formula & space group & system & functional & remark & result \\
\hline
the gas-phase dissociative ionization e⁻ + Ga(PH3) → Ga + PH3⁺ + 2 e⁻ & - & - & CCSD(T)//ωB97X-D3(BJ) & not checked against measurements & thermochemical threshold at 0 K 9.97 eV \\
CH3NH2 adsorbate on the N/Ti-terminated TiN(100) facet & - & - & detailed balance with unit sticking on optB88-vdW//rev-vdW-DF2 & the same calculation in rev-vdW-DF2 missed its lab check on binding energies & log10 k_des(200 °C) in s⁻¹ 6.0; log10 k_des(300 °C) in s⁻¹ 7.8; log10 k_des(400 °C) in s⁻¹ 9.0 \\
H loss from SiHBr3* to give SiBr3* and H* on the Si-terminated (210) facet of TiSi (axis convention b < c < a) & - & - & r²SCAN+rVV10//rev-vdW-DF2 & not checked against measurements & reaction energy relative to isolated adsorbed species, without coadsorbate interactions -0.35 eV \\
clean Cu(111) compared with amorphous SiO2 with an OH density of 4.1 nm⁻² & - & initial uptake of tetrakis(dimethylamido)zirconium after the inhibitor bis(dimethylamino)dimethylsilane (100 Pa; a full layer wherever it stays), precursor gas at 10 Pa & transition-state theory on optB88-vdW//r²SCAN+rVV10 (no better than guessing on published processes) & r2SCAN+rVV10 missed its lab check on sticking probabilities; first steps on ideal surfaces, not a film's selectivity; one patch of a glass that a learned potential made; the slab has a lower form; this approach missed its lab check on selectivity; uptake on Cu(111) may be too high; uptake on SiO2 may be too high & log10 uptake rate on Cu(111) minus log10 uptake rate on SiO2 at 150 °C 5.3; log10 uptake rate on Cu(111) minus log10 uptake rate on SiO2 at 250 °C 5.9; log10 uptake rate on Cu(111) minus log10 uptake rate on SiO2 at 350 °C 5.6 \\
regular gallium-oxygen bond near the interface of amorphous Al2O3 on amorphous InGaZnO4 & - & 1.1 Å into the amorphous InGaZnO4 from interface 2, total charge 0, reaction: Ga-O + H2 → Ga-H + H-O & r²SCAN+rVV10 & one path at one site in one model; may include a change elsewhere in the stack; the bonds that change differ from those named; not checked against measurements & IS energy referenced to the separated reactants, neutral site and gas-phase H2 1.20 eV; ETS − E(site⁰) − E(H2, gas) 1.81 eV; formation energy of the final state from the neutral site and gas-phase H2 1.70 eV \\
dissociation of WF(NH2)⁻ into W(NH2) and F⁻ in the gas phase & - & - & ωB97M-V//ωB97X-D3(BJ) & not checked against measurements; a ground state's spin is unsure & dissociation energy at 0 K 3.59 eV \\
free-standing (110) slab of polar orthorhombic (Pca21) HfO2 with 8 cation layers & - & polar c axis, coverage of 1 HF per 36 Å² on each face & r²SCAN+rVV10 & not checked against measurements & effective coordination number (ECN) in cation layer 1 from the surface, top and bottom averaged 5.9; effective coordination number (ECN) in cation layer 2 from the surface, top and bottom averaged 6.6; effective coordination number (ECN) in cation layer 3 from the surface, top and bottom averaged 6.8; effective coordination number (ECN) in cation layer 4 from the surface, top and bottom averaged 6.8 \\
clean Mo(110) & - & MoCl5 adsorbed on a full inhibitor layer of 1,2,4-triazole (bound by triazole → C2H3N3*; 2.6 per nm²), 1.54 nm² periodic slab, gas held at 10 Pa & transition-state theory on r²SCAN+rVV10 & not checked against measurements; with estimated vibrations & log10 of the equilibrium site occupancy (fraction of sites) by the intact molecule at 400 °C, neglecting reactions 0.0 \\
isolated neutral Li–Nb atom pair & - & lowest-energy state found, with respect to the isolated atoms & scalar-relativistic LDA & not checked against measurements & potential energy of interaction with the atoms 0.35 Å apart 776.9 eV; potential energy of interaction with the atoms 0.4 Å apart 556.5 eV; potential energy of interaction with the atoms 0.45 Å apart 404.4 eV; potential energy of interaction with the atoms 0.5 Å apart 298.4 eV; potential energy of interaction with the atoms 0.6 Å apart 171.1 eV; potential energy of interaction with the atoms 0.7 Å apart 103.9 eV \\
SnF4(001) facet & - & ligand transfer F* + TiCl4 → Cl* + TiFCl3, which hands Cl to a top Sn atom (originally bonded to 6 F), in-plane supercell area: 1.65 nm2 & rev-vdW-DF2//r²SCAN+rVV10 & not checked against measurements & adsorption energy before reaction (negative if bound) -0.25 eV; ΔE (separated reactants → separated products) -0.54 eV; energy of the adsorbed products relative to the separated reactants, before desorption -0.90 eV; ΔE_des of the gaseous product 0.36 eV \\
4H-SiC & P63mc & Ru on C's site, 4H polytype, quasi-cubic (k) C site, neutral, 1e20 defects/cm³, averaged over directions & PBEsol (partly with r²SCAN force constants) + T-matrix and Boltzmann transport & the same calculation in r2SCAN missed its lab check; from a small supercell, whose images affect the defect strongly & κ_lat at 300 K with boundary scattering (L = 20 nm) 23.9 W/mK; κ_lat at 300 K with boundary scattering (L = 100 nm) 51.2 W/mK; κ_lat at 300 K with boundary scattering (L = 1000 nm) 88.2 W/mK \\
acid dissociation [MoO2(C2H4NO2)(C2H5NO2)(OH)] ⇌ [MoO3(C2H4NO2)(C2H5NO2)]⁻ + H⁺ in water & - & ligand, in any protonation state: glycinate & LC-ωPBE-D3(BJ)/SMD//B3LYP-D4 with no outer waters and a literature proton hydration energy & the same calculation in ωB97M-V/SMD missed its lab check; the method's mean absolute error on like measurements is 4.1 log units & pKa (25 °C) 7.8 \\
monoclinic ZrO2 & - & interstitial H atom, charge -1, C1 symmetry, local vibrational mode: the 3rd highest of 3 & r²SCAN & - & ν_harm 970 1/cm \\
InGaZnO4 (space group R3m) with 6.25% Hf substitution on the Zn sublattice (7.7×10²⁰ cm⁻³) & - & layered Ga/Zn ordering, periodically repeated neutral impurities, r2SCAN lattice of the pure host crystal, spin-orbit coupling not included & LAK on r²SCAN geometries & not checked against measurements & ΔE_VBM (doped minus undoped, host cores aligned) -0.078 eV; unfolded spectral weight of the valence band maximum 80 %; VBM weight on Hf 0.1 %; conduction-band shift ΔEc relative to the undoped crystal, aligned at the host cores -0.030 eV; spectral weight retained by the conduction band edge 99 %; CBM weight on Hf 0.6 % \\
amorphous 1:3:2 indium-gallium-zinc oxide & - & O atom (neighbours Ga at 1.85 Å (which has 4 O), Ga at 1.87 Å (4 O), Zn at 2.14 Å (3 O), Zn at 2.31 Å (4 O); 2.53 Å from the defect) at an O vacancy (charge 0; the missing O was bonded to 1 Ga and 3 Zn; nearest metals Zn at 1.4 Å, Ga at 1.6 Å, Zn at 2.0 Å, Zn at 2.0 Å and Ga at 3.1 Å) & r²SCAN ΔSCF & not checked against measurements; a learned potential made the glass & EB(O 1s) − ⟨EB(O 1s, defect-free film)⟩ 0.50 eV \\
gaseous Sb(vinyl)3 & - & name: trivinylantimony & binary-encounter-Bethe (BEB) theory on Hartree-Fock orbitals with an ωB97M-V threshold & not checked against measurements & electron collisional ionisation rate coefficient in a Maxwellian plasma with kT_e = 2 eV 8.4e-16 m³/s; electron collisional ionisation rate coefficient in a Maxwellian plasma with kT_e = 3 eV 5.7e-15 m³/s; electron collisional ionisation rate coefficient in a Maxwellian plasma with kT_e = 5 eV 3.2e-14 m³/s; electron collisional ionisation rate coefficient in a Maxwellian plasma with kT_e = 10 eV 1.5e-13 m³/s \\
polar orthorhombic (Pca21) HfO2 with Ba on 9.38% of the cation sites and compensating vacancies on 4.69% of the O sites & - & 0 GPa, one Hf29Ba3O61 quasirandom supercell, lowest of the unconstrained ferroelectric switching paths found, 32 formula units & HSE06 on r²SCAN+rVV10 geometries & a more distorted form of the stress-free polar phase is lower & computed bandgap energy (at the transition state) 4.75 eV \\
Ia-3 phase of In2O3 in which chlorine substitutes for 4.17% of the oxygen atoms (1.9×10²¹ dopants per cm³) & - & regularly spaced neutral dopants, constrained to the pristine r2SCAN cell, no SO coupling & TASK on r²SCAN geometries & the same calculation in HSE06 missed its lab check & computed ΔEg on doping (host-like band edges) -0.032 eV \\
GaN(10-10) with NH2 on every surface Ga and H on every surface N, one per atom & - & reaction N-GaMe2* + H → N-GaMe* + CH4 (ligand's removal by a hydrogen atom; following N-H* + GaMe3 → N-GaMe2* + CH4; the grafted Ga is bonded to one N and one NH2 of the surface), 0.99 nm² simulation cell & HSE06-D3(BJ)//r²SCAN+rVV10 & not checked against measurements; its electronic state is in doubt & energy of the separated products relative to the separated reactants -1.08 eV; E_rxn at the most stable site found (separated products vs. separated reactants) -1.12 eV; E(adsorbed products) − E(separated reactants), before desorption -1.23 eV; energy of desorption of the gaseous product 0.15 eV \\
second intermediate in the aqueous cleavage of the Si-O bond of Si(OPO(OH)2)(OSiH3)2-OSiH3 (a cluster model of SiO2) by HF with H3O⁺ & - & 3 further explicit waters, etchant at 1 mol/L, its parts already together, associative path; at this point: adduct & ωB97M-V/SMD//B3LYP-D4 & - & Si-O Wiberg bond order (bond to the leaving group) 0.38; net atomic charge of the silicon centre from intrinsic atomic orbitals 1.93 e; intrinsic atomic orbital (IAO) charge of the departing oxygen -0.82 e; Wiberg bond index (WBI) for the new Si-F bond 0.50 \\
splitting of CH3CH(C)NC(CH3)NCH(CH)CH3* into co-products CH3CH(CH)NC(CH3)N* and CH3CHC* on the (0001) face of cobalt & - & - & rev-vdW-DF2 & not checked against measurements & reaction energy relative to isolated adsorbed species, without coadsorbate interactions -0.54 eV \\
layered hexagonal (held flat) AlN with Gd on 25% of the cation sites & - & stress-free, one quasi-random Al36Gd12N48 cell & r²SCAN+rVV10 & - & effective coordination number of aluminum 4.0; average bond length lav of Al 1.954 angstrom; effective coordination number of gadolinium 4.7; average bond length lav of Gd 2.267 angstrom; effective coordination number of nitrogen 3.7; average bond length lav of N 1.989 angstrom \\
ferroelectric o-phase (Pca21) Hf0.5Zr0.5O2 (111) layer between two grounded Ru (0001) contacts & - & 6 cation planes thick, ordered alloy, hcp Ru strained to fit the film, abrupt single-domain model, polarization counted from cubic fluorite, with 1/2 N added for each outermost cation at its top interface & r²SCAN+rVV10 & not checked against measurements & difference in average electron barrier height of the two interfaces (polarization up minus down) -0.06 eV; energy of the up-polarized state relative to the down-polarized state -0.47 J m⁻²; top-electrode bias that makes the up and down polarization states degenerate, to first order 0.69 V \\
Si(OSiH3)3-GeH3 + HF2⁻(aq) (Si–Ge cleavage, cluster model of SiGe under native oxide) & - & 3 extra explicit H2O, [etchant] = 1 M, associative pathway & ωB97M-V/C-PCM//B3LYP-D4 & this method missed its lab check & G_rel of the product complex (25 °C, reference: infinitely separated reactants) -92.3 kJ/mol \\
pristine TiC(100) against an amorphous HfO2 surface carrying 6.7 OH groups per nm² & - & initial uptake of MoO2Cl2 after the inhibitor butanethiol (100 Pa; a full layer wherever it stays), precursor gas at 10 Pa & transition-state theory on r²SCAN+rVV10 (no better than guessing on published processes) & this method missed its lab check on sticking probabilities; first steps on ideal surfaces, not a film's selectivity; one patch of a glass that a learned potential made; the limits are for a further step that takes 1 s or no time; this approach missed its lab check on selectivity & lower bound of log10 of the TiC(100)-to-HfO2 uptake-rate ratio at 250 °C 0.0; log10 of the TiC(100)/HfO2 uptake rate ratio, upper limit, at 250 °C 3.6 \\
low-k organosilicate glass (SiCOH) with a 1:3 CH3:Si ratio (Si30C10O55H30 supercell) & - & reaction Si-CH3 + H2 → Si-H + CH4 of one molecule with one Si-CH3 bond, averaged over 3 representative bonds & PBE0-D3(BJ) on r²SCAN+rVV10 geometries & barely checked against measurements; the glass is a bond-switching model; probably about 0.2 eV too low, to judge by coupled cluster on molecules & TS energy (relative to the isolated molecule and bare glass) 2.94 eV; ΔE‡ relative to the molecule's lowest minimum beside the bond 3.01 eV \\
amorphous 1:3:6 indium-gallium-zinc oxide & - & O atom (bonded to 1 Ga and 2 Zn at 1.82 to 1.92 Å), defect-free, melt-quenched sample 1 & r²SCAN & such values missed their lab check; a learned potential made the glass & electric quadrupole coupling constant C_Q of the O-17 nucleus 5.78 MHz; EFG tensor asymmetry 0.40 \\
Pca2₁ HfO2 with 6.25% Y on cation sites and compensating vacancies on 1.56% of O sites, dopants filling adjacent cation planes perpendicular to the b axis in turn & - & free of stress, Hf30Y2O63 per cell, easiest unconstrained route found for 180° polarization switching in 32 formula units & HSE06 on r²SCAN+rVV10 geometries & - & computed bandgap energy (at the transition state) 5.55 eV \\
tetragonal (P42/nmc) Hf0.5Zr0.5O2 with Y on 6.25% of the cation sites and compensating vacancies on 1.56% of the O sites & - & clamped to the polar phase's (001) plane at -2% biaxial strain, in its own lowest orientation, one quasi-random Hf15Zr15Y2O63 cell & HSE06 on r²SCAN+rVV10 geometries & not checked against measurements & top of the occupied states relative to that of the polar orthorhombic Pca2_1 film, anion-aligned -0.04 eV; conduction band minimum relative to that of the polar Pca21 film (aligned at the anions) 0.74 eV \\
the gas-phase reaction Si(CH3)3(OCH3) + SiH3NHSiH3 → Si(CH3)3(N(SiH3)2) + CH3OH & - & second reactant: a molecular model of an imide bridge; surface modeled: silicon nitride & transition-state theory with Eckart tunneling on PW6B95-D3(BJ)//ωB97X-D3(BJ) & not checked against measurements & log10 of the bimolecular rate constant in cm³/(molecule·s) at 100 °C (high-pressure limit) -38.6; log10 of the bimolecular rate constant in cm³/(molecule·s) at 200 °C (high-pressure limit) -33.9; log10 of the bimolecular rate constant in cm³/(molecule·s) at 300 °C (high-pressure limit) -30.8; log10 of the bimolecular rate constant in cm³/(molecule·s) at 400 °C (high-pressure limit) -28.5 \\
(3-dimethylaminopropyl)dimethylindium adsorbed on amorphous InGaZnO4 with 6.9 OH per nm² & - & coverage 0.86 per nm², intact & ωB97M-V//r²SCAN+rVV10 & not checked against measurements; partly dissociated, with a bond stretched by over 18%; one small patch, and a learned potential made the glass; the surface is metastable, as it has a lower form; a bond of the surface opens & E_ads (negative for stable adsorption) -1.24 eV \\
α-quartz SiO2 & P3_221 & N–Ge defect pair (N_O–Ge_Si), charge -1, atom: O with 1 Si at 1.60 Å and 1 Ge at 1.79 Å, 1.8 Å from the defect & r²SCAN & - & QTAIM atomic charge of O in the ground state -1.49 e; shift in the QTAIM atomic charge of O from its value in the defect-free crystal 0.14 e \\